## triclinic Rb8SiGeO8 (space group P1, triclinic)
MS2 results
remark: doubtful: it includes the strain energy of another functional's geometry
alloy formation enthalpy from the P-1 parent compounds Rb4SiO4 and Rb4GeO4: 1.043 meV atom⁻¹